Computed values

the GaAlAsBi(11-20) surface (R3m, rhombohedral) (thickness t = 4.3 Å) was studied in PBE+D3(BJ), where its valence band maximum below the vacuum level equals 4.88 eV.

Within SCAN, the polar orthorhombic hafnium dioxide(100) surface (Pca2_1, orthorhombic) (thickness t = 5.2 Å) is found to have a valence band maximum below the vacuum level of 7.74 eV.

A 2D sheet of MgZnAsCl (P3m1, trigonal) (1 monolayer) was studied in r2SCAN+D3(BJ) (remark: doubtful), where its valence band maximum below the vacuum level equals 2.69 eV.

the SnSi2CGe2(010) surface (Cm, monoclinic) (thickness t = 3.7 Å) was studied in r2SCAN+D3(BJ), where its valence band maximum below the vacuum level equals 5.02 eV.

A sheet of 2H-SnS2 (P-3m1) (3 layers) was studied in DFT (LDA), where its valence band maximum below the vacuum level equals 6.64 eV. Measurements on SnS2 (P-3m1) find an ionisation energy of 6.44 eV (single crystal, 300 K, slight surface contamination, possible band bending, XPS).

the hexagonal lutetium(III) oxide(10-11) surface (thickness t = 8.1 Å) was studied in HSEsol, where its valence band maximum below the vacuum level equals 6.65 eV.

A sheet of HfSSe (Cm) (1 layer) was studied in r2SCAN+D3(BJ), where its valence band maximum below the vacuum level equals 6.11 eV.

The (001) surface of HfGeO4 (I41/a) (10.6 Å film) was studied in DFT-r2SCAN, where its valence band maximum below the vacuum level equals 7.88 eV.